Calculated properties

formula & symmetry & case & method & remark & result \\
\hline
gas-phase dissociative ionization e⁻ + WCp(CO)2(NO) → WCp(CO)(NO)⁺ + CO + 2 e⁻ & - & - & ωB97M-V//ωB97X-D3(BJ) & not checked against measurements; far from the other functionals & thermochemical threshold energy at 0 K 9.48 eV \\
Rh(CO)$_2$* → Rh(CO)* + CO* on Rh(211) & - & - & RPBE//rev-vdW-DF2 & this method puts whole depositions too far uphill & reaction energy (each species adsorbed separately) -0.19 eV \\
CF$_2$ adsorbed on the clean Cu$_2$O(111) surface & - & coverage 0.81 per nm², reacted: split into CF (on Cu and O) and F (on Cu), 1 C-F bond opened & RPBE-D3//r2SCAN+rVV10 & not checked against measurements; other products may be lower & reactive adsorption energy from the gas (negative if exothermic) -2.62 eV \\
InGaZnO$_4$ (amorphous, low density, 4.75 g/cm³) & - & Zn atom (neighbours O at 1.86, 1.87 and 1.94 Å; nearest metal Zn at 3.07 Å; 2.03 Å from the defect) at an O vacancy (charge +2; the missing O was bonded to 1 In and 3 Zn; nearest metals In at 2.0 Å, Zn at 2.0 Å, Zn at 2.3 Å, Zn at 3.1 Å and Zn at 3.2 Å) & HSE06 ΔSCF on r2SCAN geometries & not checked against measurements; a learned potential made the glass; without the cell's charged background, about 0.2 eV higher per unit of positive charge & core-level Zn 2p binding-energy shift (relative to its element's mean in the defect-free film) 0.72 eV \\
polar orthorhombic Hf$_{0.5}$Zr$_{0.5}$O$_2$ with Ce substituting for 12.5% of the cations & - & stress-free, one quasi-random Hf14Zr14Ce4O64 cell & hybrid DFT (HSE06) & not checked against measurements & lattice constant a 5.295 Å; lattice constant b 5.095 Å; lattice constant c 5.126 Å \\
4H-SiC & P63mc & Fe on C's site, 4H polytype, quasi-cubic (k) C site, charge +2, 2 unpaired electrons, Fe relaxed off the site, no free-carrier scattering, 1e20 defects/cm³ & PBEsol (partly with r2SCAN force constants) + T-matrix and Boltzmann transport & the same calculation in r2SCAN missed its lab check on dopants that give free carriers; the defect's scattering is probably a little low; leaves out scattering by the defect's spin or reorientation; may not be converged in the phonon mesh; from a small supercell, whose images affect the defect strongly; rough, as it relaxed to another structure than r2SCAN's; that move may be an artifact of one k-point; sensitive to a small gap between the defect's levels & lattice thermal conductivity at 300 K (perpendicular to c) 116 W/(m K); lattice thermal conductivity at 300 K (along c) 116 W/(m K) \\
amorphous SiO$_2$ surface with OH at an areal density of 4.1 nm⁻² & - & C atom (in C3H9HfNO; bonded to 2 H, N and C) of the adsorbed product of the step (O)2Hf(NEtMe)2* + H2O → (O)2Hf(NEtMe)(OH)* + HNEtMe (earlier: Hf(NEtMe)4 binds at O-H and loses NEtMe as HNEtMe, then the grafted group loses NEtMe as HNEtMe to another O-H), coverage 0.69 per nm² & PBEsol ΔSCF on r2SCAN+rVV10 geometries & its lab check passed, but had no case like this; one small patch, and a learned potential made the glass; the surface is metastable, as it has a lower form; the product may have lower forms & core-level C 1s binding energy (from the vacuum level of the adsorbate-free surface, calibrated to one measured line) 290.88 eV \\
Ni at the Σ9 (221)[1-10] symmetric tilt grain boundary in fcc Ag & - & one solute atom per 0.76 nm² & DFT (r2SCAN) & only its sign was checked against measurements & Rice-Wang change in the work of separation per solute atom (negative if embrittling) (solute at its most stable site on either fracture surface) 0.07 eV; change in the work of separation per area (solute at its most stable site on either fracture surface) 0.01 J/m² \\
Cd(C$_2$H$_4$O$_7$P$_2$)(H$_2$O)$_4$²⁻ ion in water solution & - & distorted octahedral, singlet, ligand bound by 2 phosphoryl O, protonated at alcohol O; ligand, in any protonation state: 1-hydroxyethane-1,1-diphosphonate & ωB97M-V/SMD//B3LYP-D4 with no outer waters & - & HOMO energy -9.085 eV; LUMO energy (may be a diffuse state) 0.599 eV; continuum solvation energy -1034.4 kJ/mol; dipole moment (about the center of mass) 30.05 D \\
SiCl$_4$ on a distorted clean cubic TaN(100) surface & - & coverage 0.65 per nm², intact & rev-vdW-DF2 & the same calculation in r2SCAN+rVV10 missed its lab check; partly dissociated, with a bond stretched by over 18%; the thin slab distorts; the surface is metastable, as it has a lower form; at best metastable, as a reacted form is lower in r2SCAN+rVV10 & adsorption energy (negative if bound) -2.85 eV \\
organosilicate glass (SiCOH) with CH3/Si = 1 (Si$_{22}$C$_{22}$O$_{33}$H$_{66}$ model) & - & reaction Si-CH3 + H2O → Si-OH + CH4 of one molecule with one Si-CH3 bond, at the bond with the lowest transition state found & r2SCAN on r2SCAN+rVV10 geometries & barely checked against measurements; the glass is a bond-switching model; probably about 0.2 eV too low, to judge by coupled cluster on molecules & activation barrier (from the molecule's lowest state beside the bond) 1.92 eV \\
vacancy of S beside a vacancy of S in free-standing monolayer PdS2 (pentagonal) & - & - & rev-vdW-DF2 & such values missed their lab check & transition level above valence band (+1/0) -0.17 eV; transition level below conduction band (+1/0) 1.47 eV; transition level relative to the vacuum level (+1/0) -5.95 eV; transition level above valence band (0/-1) 1.16 eV; transition level below conduction band (0/-1) 0.14 eV; transition level relative to the vacuum level (0/-1) -4.62 eV \\
regular O atom near the interface of amorphous Al2O3 on ZnO(11-20) & - & 2.1 Å into the amorphous Al2O3 from interface 1, total charge +1, reaction: O-H → H on another O, sought towards the channel's middle & HSE06 + transition-state theory with a kT/h prefactor & one path at one site in one model; the bonds that change differ from those named; not checked against measurements & log10 of the zero-point-corrected forward rate per second (at 125 °C) -5.8; log10 of the zero-point-corrected forward rate per second (at 400 °C) 2.1; log10 of the zero-point-corrected reverse rate per second (at 125 °C) -6.8; log10 of the zero-point-corrected reverse rate per second (at 400 °C) 1.5 \\
gaseous Ni(CO)2 & - & name: dicarbonylnickel & B2GP-PLYP-D3(BJ)//ωB97X-D3(BJ) & this method's mean absolute error is over its lab check's limit; the double hybrid and the other functionals disagree & adiabatic ionization energy 8.99 eV \\
manganese-doped ZrO$_2$ in the polar Pca2_1 phase, Mn on 3.12% of cation sites with compensating V_O on 1.56% of O sites & - & stress-free, one quasi-random Zr31MnO63 cell, single domain, axis 1 the long one and 3 along the polarization as counted from fluorite & r2SCAN+rVV10 & not checked against measurements & elastic constant C44 81 GPa; elastic constant C55 81 GPa; elastic constant C66 115 GPa \\
wurtzite gallium nitride & - & F$_\text{N}$ center, charge +2, no free-carrier scattering, 1e20 defects/cm³ & PBEsol (partly with r2SCAN force constants) + T-matrix and Boltzmann transport & the same calculation in r2SCAN missed its lab check on dopants that give free carriers; the defect's scattering is probably a little low & mean phonon-defect scattering rate from the force-constant change alone (1 THz) 0.060 ns⁻¹; mean phonon-defect scattering rate from the force-constant change alone (1.5 THz) 0.37 ns⁻¹; mean phonon-defect scattering rate from the force-constant change alone (2 THz) 1.6 ns⁻¹; mean phonon-defect scattering rate from the force-constant change alone (3 THz) 57 ns⁻¹; mean phonon-defect scattering rate from the force-constant change alone (4 THz) 74 ns⁻¹; mean phonon-defect scattering rate from the force-constant change alone (6 THz) 60 ns⁻¹ \\